First-principles data

DFT-PBEsol gives a neutral C-on-Si antisite in Si4Ge3C (P-43m) (pure-element reservoirs, 64-atom supercell) a ΔEf of 2.48 eV.

PET-OMat-S (machine-learned potential) predicts that a neutral missing Sb atom in MgSb2O6 (P42/mnm) (pure-element reservoirs, 36-atom supercell) has a ΔEf of 12.73 eV.

MACE-MPA-0 (machine-learned potential) predicts that a neutral missing Pd atom in L10 PtPd (32-atom simulation cell, Pd-rich chemical potentials) has a ΔEf of 1.13 eV.

WC predicts that a neutral missing Al atom (site 3 of 7) in Al7P6As (Cm) (pure-element reservoirs, 42-atom supercell) (remark: doubtful: it includes the strain energy of another functional's geometry) has a ΔEf of 5.10 eV.

vdW-DF-cx gives a neutral missing Se atom (site 3 of 3) in Pt4S3Se3Te2 (Pm) (pure-element reservoirs, 24-atom supercell) (remark: doubtful: it includes the strain energy of another functional's geometry) a ΔEf of 1.69 eV.

AM05 predicts that a neutral native Cs interstitial in Be2CsBO3F2 (R32) (pure-element reservoirs, 36-atom supercell) (remark: doubtful: it includes the strain energy of another functional's geometry) has a ΔEf of 3.11 eV.

AIREBO (force field) gives a neutral C vacancy in C (I41/amd) (biaxially strained by -1% in the (001) plane, supercell of 32 atoms, pure-element chemical potentials) a ΔEf of 7.06 eV. Experimentally, C (graphite, P63/mmc) has a vacancy formation energy of 7 eV.

PET-MAD-S 1.6 (machine-learned potential) gives a neutral W vacancy in WTiN2 (P-3m1) (36-atom cell, from the pure elements) a ΔEf of -0.09 eV.

DFT-r2SCAN predicts that a neutral missing Ag atom in AgKTe (P4/nmm) (pure-element reservoirs, 24-atom supercell) (remark: doubtful: it includes the strain energy of another functional's geometry) has a ΔEf of 0.54 eV.

rev-vdW-DF2 gives a neutral Te-on-Se antisite (site 3 of 3) in MoTaSe3Te (P3m1) (pure-element reservoirs, 24-atom supercell) a ΔEf of 0.51 eV.

DFT-PBEsol predicts that a neutral Si vacancy (site 4 of 5) in Ge7Si5 (Cm) (36-atom cell, Si-rich) has a ΔEf of 2.55 eV.

PET-MAD-S 1.6 (machine-learned potential) gives a neutral P-on-N antisite in Ga2NP (R3m) (pure-element reservoirs, 28-atom supercell) a ΔEf of -0.52 eV.

r²SCAN+D3(BJ)-ATM predicts that a neutral O vacancy (site 1 of 2) in AlInGa2O6 (R3) (40-atom cell, from the pure elements) has a ΔEf of 4.61 eV.

DFT-PBEsol predicts that a neutral missing Sb atom in AlGa2As2Sb (Imm2) (pure-element reservoirs, 30-atom supercell) (remark: doubtful: it includes the strain energy of another functional's geometry) has a ΔEf of 2.64 eV.

PW91 gives a neutral Mn-on-Hg antisite in CsCl-type MnHg (Pm-3m) (32-atom cell, Hg-rich) (remark: doubtful: it includes the strain energy of another functional's geometry) a ΔEf of 1.05 eV.

AM05 gives a neutral missing Si atom (next to 2 C) in Si2C (Imm2) (30-atom simulation cell, Si-rich chemical potentials) (remark: doubtful: it includes the strain energy of another functional's geometry) a ΔEf of 0.74 eV.

RPBE gives a neutral K-on-Rb antisite in Sn2KRbO3 (R-3m) (+1% biaxial strain in the (0001) plane of the ordered structure, 28-atom supercell, referenced to the pure elements) (remark: doubtful: it includes the strain energy of another functional's geometry) a ΔEf of -0.22 eV.

DFT-PBEsol gives a neutral missing Se atom (next to 3 Cr and 1 In) in Cr4InAgSe8 (F-43m) (pure-element reservoirs, 28-atom supercell) a ΔEf of 2.25 eV.

DFT (LDA) predicts that a neutral Al-on-Sc antisite in Sc2AlN3 (P-3m1) (24-atom cell, from the pure elements) has a ΔEf of 1.89 eV.

DFT-PBEsol predicts that a neutral missing Al atom (next to 1 Al and 3 S) in a sheet of Al2SeS (pure-element reservoirs, 36-atom supercell) has a ΔEf of 2.47 eV.

rev-vdW-DF2 predicts that a neutral Se-on-Sn antisite (site 1 of 2) in Sn2PtSSe5 (P3m1) (36-atom cell, from the pure elements) has a ΔEf of 1.36 eV.

DFT-PBE gives a neutral Si vacancy (site 5 of 5) in Sn3Si5 (R3m) (32-atom cell, Si-rich) a ΔEf of 1.29 eV.

revPBE+D3(BJ) gives a neutral missing Ge atom (4-fold site) in Ge5SiN8 (F-43m) (pure-element reservoirs, 28-atom supercell) (remark: doubtful: it includes the strain energy of another functional's geometry) a ΔEf of 8.94 eV.

DFT-PBEsol gives a neutral Pb-on-Ti antisite in tetragonal PbTiO3 (P4mm) (30-atom cell, from the pure elements) a ΔEf of 7.77 eV.